We ran r²SCAN on an O atom (bonded to 3 In and 1 Zn; 3.39 Å from the defect) at an O vacancy holding two H (charge +2; as one H on metal and a hydroxyl; the missing O was bonded to 3 In; nearest metals In at 2.0 Å, In at 2.2 Å, In at 2.2 Å, Ga at 3.0 Å and Zn at 3.1 Å) in amorphous In-Ga-Zn-O (In:Ga:Zn = 4:2:3) (remark: not checked against measurements; a learned potential made the glass; without the cell's charged background, about 0.2 eV higher per unit of positive charge; with the core hole its sign may differ) and found that its initial-state O 1s binding energy relative to the average for oxygen in the defect-free film is -0.10 eV and its initial-state chemical shift of the O 1s XPS binding energy from the same atom's defect-free value is 0.18 eV.

When a Zn atom (bonded to 4 O; 3.12 Å from the defect) at an O vacancy (charge +2; the missing O was bonded to 1 In and 3 Zn; nearest metals Zn at 1.7 Å, In at 2.0 Å, Zn at 2.6 Å, Zn at 3.1 Å and Zn at 3.2 Å) in amorphous In-Zn oxide (In:Zn = 1:3) is calculated with HSE06 on r²SCAN geometries (remark: such values missed their lab check; a learned potential made the glass), the ⁶⁷Zn NQCC (C_Q) is -18.1 MHz.